First-principles data

PBEsol gives Sn₂PbO₄ [P4₂/mbc] a formation enthalpy of -1.13 eV atom⁻¹.

PBE predicts that Ga5AlP3Sb3 [P3m1] has a formation enthalpy of -0.23 eV atom⁻¹.